| Compound | Space group | Functional | Largest magnetic moment from the spin density integrated over an atomic sphere [μ_B] |
|---|---|---|---|
| RhPdBaO6 | P312 | r²SCAN | 1.06 |